DFT results

According to r²SCAN, interstitial F at the Σ5 (310)[001] symmetric tilt grain boundary in CsCl-type RuAl (1.18 solute atoms per nm²) (remark: not checked against measurements) has an E_seg (best site, relative to the matching site in bulk RuAl, negative if bound) of -2.64 eV.